{"formula": "ordered SnSe₀.₅S₀.₅", "sg": "Pm", "xc": "r2SCAN+rVV10", "onset of the high-absorption region (α ≥ 10/μm) [eV]": 1.429, "spectral reflectance at 589 nm [%]": 52.77, "refractive index n (λ = 589 nm)": 5.085, "k (589 nm)": 2.458, "refractive index n (λ = 193 nm)": 1.165, "k (193 nm)": 2.018}
{"formula": "MgCd4BeS3Te3", "sg": "Cm", "xc": "DFT (r2SCAN)", "onset of the high-absorption region (α ≥ 10/μm) [eV]": 3.128, "spectral reflectance at 589 nm [%]": 22.05, "refractive index n (λ = 589 nm)": 2.764, "k (589 nm)": 0.124, "refractive index n (λ = 193 nm)": 1.968, "k (193 nm)": 2.022}
{"formula": "MgZn₂Se₂S", "sg": "Cm", "xc": "DFT (PBEsol)", "onset of the high-absorption region (α ≥ 10/μm) [eV]": 3.216, "spectral reflectance at 589 nm [%]": 23.41, "refractive index n (λ = 589 nm)": 2.860, "k (589 nm)": 0.196, "refractive index n (λ = 193 nm)": 2.060, "k (193 nm)": 1.770}
{"formula": "RbMgBO₃", "sg": "P2₁3", "xc": "EV93", "onset of the high-absorption region (α ≥ 10/μm) [eV]": 6.745, "spectral reflectance at 589 nm [%]": 5.561, "refractive index n (λ = 589 nm)": 1.617, "k (589 nm)": 0.000, "refractive index n (λ = 193 nm)": 1.915, "k (193 nm)": 0.103}
{"formula": "ZnSnO3", "sg": "R-3c", "xc": "DFT (PBEsol)", "onset of the high-absorption region (α ≥ 10/μm) [eV]": 3.155, "spectral reflectance at 589 nm [%]": 16.36, "refractive index n (λ = 589 nm)": 2.339, "k (589 nm)": 0.192, "refractive index n (λ = 193 nm)": 2.370, "k (193 nm)": 0.839}
{"formula": "Sb₄SiSe₇S", "sg": "R3m", "xc": "MN15-L", "onset of the high-absorption region (α ≥ 10/μm) [eV]": 1.859, "spectral reflectance at 589 nm [%]": 36.69, "refractive index n (λ = 589 nm)": 4.006, "k (589 nm)": 0.502, "refractive index n (λ = 193 nm)": 1.227, "k (193 nm)": 1.817}
{"formula": "Cd₂Al₈As₇PS₂", "sg": "Pm", "xc": "DFT (PBEsol)", "onset of the high-absorption region (α ≥ 10/μm) [eV]": 2.744, "spectral reflectance at 589 nm [%]": 31.45, "refractive index n (λ = 589 nm)": 3.547, "k (589 nm)": 0.143, "refractive index n (λ = 193 nm)": 1.369, "k (193 nm)": 2.478}
{"formula": "AgLiCdSiSe3S", "sg": "P1", "xc": "DFT (PBEsol)", "onset of the high-absorption region (α ≥ 10/μm) [eV]": 2.503, "spectral reflectance at 589 nm [%]": 25.57, "refractive index n (λ = 589 nm)": 3.031, "k (589 nm)": 0.203, "refractive index n (λ = 193 nm)": 2.180, "k (193 nm)": 1.790}
{"formula": "BeCu₂GeS₄", "sg": "C2", "xc": "DFT (PBEsol)", "remark": "doubtful: it relaxed to a cell whose proportions differ from the given one's by over 8%", "onset of the high-absorption region (α ≥ 10/μm) [eV]": 1.651, "spectral reflectance at 589 nm [%]": 29.52, "refractive index n (λ = 589 nm)": 2.876, "k (589 nm)": 1.140, "refractive index n (λ = 193 nm)": 2.483, "k (193 nm)": 1.698}
{"formula": "HfGeO₄ (hafnium germanate)", "sg": "P4/nbm", "xc": "hybrid DFT (HSE06)", "onset of the high-absorption region (α ≥ 10/μm) [eV]": 5.985, "spectral reflectance at 589 nm [%]": 11.39, "refractive index n (λ = 589 nm)": 2.018, "k (589 nm)": 0.000, "refractive index n (λ = 193 nm)": 2.406, "k (193 nm)": 0.151}
{"formula": "LaY3Lu4O12", "sg": "Pm", "xc": "DFT (r2SCAN)", "onset of the high-absorption region (α ≥ 10/μm) [eV]": 5.419, "spectral reflectance at 589 nm [%]": 12.54, "refractive index n (λ = 589 nm)": 2.097, "k (589 nm)": 0.000, "refractive index n (λ = 193 nm)": 2.714, "k (193 nm)": 0.756}
{"formula": "Al₃PAs₂", "sg": "I4̄m2", "xc": "r2SCAN+D3(BJ)", "onset of the high-absorption region (α ≥ 10/μm) [eV]": 3.542, "spectral reflectance at 589 nm [%]": 26.30, "refractive index n (λ = 589 nm)": 3.106, "k (589 nm)": 0.000, "refractive index n (λ = 193 nm)": 1.496, "k (193 nm)": 2.938}
{"formula": "MoSSe", "sg": "Pnnm", "xc": "TASK", "onset of the high-absorption region (α ≥ 10/μm) [eV]": 1.954, "spectral reflectance at 589 nm [%]": 37.50, "refractive index n (λ = 589 nm)": 4.022, "k (589 nm)": 0.720, "refractive index n (λ = 193 nm)": 1.777, "k (193 nm)": 2.538}
{"formula": "Hf2TiS3Se3", "sg": "R3", "xc": "HSE06+D3", "onset of the high-absorption region (α ≥ 10/μm) [eV]": 1.994, "spectral reflectance at 589 nm [%]": 37.05, "refractive index n (λ = 589 nm)": 3.974, "k (589 nm)": 0.713, "refractive index n (λ = 193 nm)": 2.125, "k (193 nm)": 1.560}
{"formula": "HfSn₂GeO₈", "sg": "Immm", "xc": "DFT (PBEsol)", "onset of the high-absorption region (α ≥ 10/μm) [eV]": 3.934, "spectral reflectance at 589 nm [%]": 15.66, "refractive index n (λ = 589 nm)": 2.310, "k (589 nm)": 0.025, "refractive index n (λ = 193 nm)": 2.553, "k (193 nm)": 1.002}
{"formula": "ordered Zn₀.₁₂₅Cd₀.₈₇₅Se₀.₁₂₅Te₀.₈₇₅", "sg": "Pmm2", "xc": "M08-SO", "onset of the high-absorption region (α ≥ 10/μm) [eV]": 3.750, "spectral reflectance at 589 nm [%]": 19.21, "refractive index n (λ = 589 nm)": 2.560, "refractive index n (λ = 193 nm)": 3.113}